Computed values

At the r2SCAN+rVV10 level, the reaction [C5HF6O2]* + MoO2Cl2 → Cl* + [C5HF6O2]MoO2Cl* at a full inhibitor layer of hexafluoroacetylacetone (enol) (bound by Hhfac → C5HO2F6* + ½ H2; 2.8 per nm²) on clean TiN(100) surface (surface cell area 1.78 nm²) (remark: not checked against measurements; its electronic state is in doubt; other bonds change too) shows a final-state energy with products adsorbed, relative to reactants at infinite separation of 0.34 eV.